Task: estimate the hybrid DFT (HSE06) result for the (010) surface plane of Mn₂Fe₂Co (Fmmm) (7.9 Å slab) (remark: doubtful: it includes the strain energy of another functional's geometry).
Answer: surface energy 1.55 J/m2

Task: estimate the hybrid DFT (HSE06) result for the (001) surface of A15 Fe (Pm-3n) (5.0 Å film) (remark: doubtful: it includes the strain energy of another functional's geometry).
Answer: surface energy 2.04 J/m2
When Fe (δ, Im-3m) is measured, the mean surface energy is 2.08 J/m² (solid at melting point).

Task: estimate the DFT-LDA result for the (100) surface plane of U₂Fe₂Sn (P4/mbm) (10.8 Å slab) (remark: doubtful: it includes the strain energy of another functional's geometry).
Answer: surface energy 1.89 J/m2

Task: estimate the DFT (r2SCAN) result for the (001) surface plane of Sr₂Pd (Pnma) (9.6 Å slab).
Answer: surface energy 0.38 J/m2

Q: What does EAM (force field) give for the (112̄0) surface plane of Fe₃Ni₅ (R3m) (6.2 Å slab)?
A: The surface energy is 1.88 J/m2.

Task: estimate the DFT (r2SCAN) result for the (110) surface plane of LaAuSn (F4̄3m) (9.7 Å slab).
Answer: surface energy 1.11 J/m2

Q: What does hybrid DFT (HSE06) give for the (001) surface plane of Y₂Sb (P4/nmm) (8.4 Å slab) (remark: doubtful: it includes the strain energy of another functional's geometry)?
A: The surface energy is 0.85 J/m2.

Task: estimate the HSE12 result for the (10-10) surface of Hf5In (P-62m) (18.8 Å film) (remark: doubtful: it includes the strain energy of another functional's geometry).
Answer: surface energy 2.27 J/m2

Task: estimate the r2SCAN+rVV10 result for the (110) surface plane of Cs₂NaCrF₆ (Fm3̄m) (6.1 Å slab).
Answer: surface energy 0.54 J/m2

Q: What does hybrid DFT (HSE06) give for the (100) surface plane of SrCaAg (I4mm) (9.5 Å slab) (remark: doubtful: it includes the strain energy of another functional's geometry)?
A: The surface energy is 0.59 J/m2.

Task: estimate the hybrid DFT (HSE06) result for the (11-20) surface of Mn4AlSnC2 (P-6m2) (4.4 Å film) (remark: not the ground state; doubtful: it includes the strain energy of another functional's geometry).
Answer: surface energy 1.43 J/m2

Task: estimate the DFT (PBEsol) result for the (10-11) surface of Mg6Pt2Ag (P-3m1) (14.4 Å film).
Answer: surface energy 0.92 J/m2

Q: What does SevenNet-l3i5 (machine-learned potential) give for the (101̄1) surface plane of D019 Ti₃Sn (P6₃/mmc) (10.3 Å slab)?
A: The surface energy is 1.40 J/m2.

Task: estimate the revTPSS result for the (110) surface plane of KPbF₂Br (Cmcm) (10.8 Å slab) (remark: doubtful: it includes the strain energy of another functional's geometry).
Answer: surface energy 0.21 J/m2

Task: estimate the hybrid DFT (HSE06) result for the (010) surface plane of V₅Pd (C2/m) (9.1 Å slab) (remark: doubtful: it includes the strain energy of another functional's geometry).
Answer: surface energy 2.83 J/m2

Task: estimate the DFT-LDA result for the (100) surface of MgCdZnTe3 (Imm2) (8.9 Å film) (remark: doubtful: it includes the strain energy of another functional's geometry).
Answer: surface energy 0.38 J/m2

Task: estimate the DFT (PBEsol) result for the (112̄0) surface plane of Na₂TaVSe₄ (P6̄m2) (8.6 Å slab) (remark: doubtful).
Answer: surface energy 0.97 J/m2

Q: What does rSCAN give for the (110) surface plane of ordered MgS₀.₅Se₀.₅ (I4̄2d) (8.2 Å slab) (remark: doubtful: it includes the strain energy of another functional's geometry)?
A: The surface energy is 0.58 J/m2.

Task: estimate the MACE-MPA-0 (machine-learned potential) result for the (10-10) surface of Sc2Zr3N4 (P-3m1) (5.6 Å film).
Answer: surface energy 2.14 J/m2

Q: What does DFT (PBEsol) give for the (110) surface plane of NbRhAl₂ (P4/mmm) (8.3 Å slab)?
A: The surface energy is 2.10 J/m2.

Q: What does DFT (r2SCAN) give for the (112̄0) surface plane of ordered Cs₀.₅Rb₀.₅YSe₂ (P6̄m2) (8.4 Å slab)?
A: The surface energy is 0.52 J/m2.

Q: What does SevenNet-0 (machine-learned potential) give for the (112̄0) surface plane of TlMnVCl₆ (P312) (9.5 Å slab)?
A: The surface energy is 0.14 J/m2.

Q: What does DFT (PBEsol) give for the (110) surface of Ru2PtGa3 (P4/mmm) (8.6 Å film)?
A: The surface energy is 1.65 J/m2.

Q: What does EAM (force field) give for the (112̄0) surface plane of NiCu₃ (P6̄m2) (3.7 Å slab)?
A: The surface energy is 2.48 J/m2.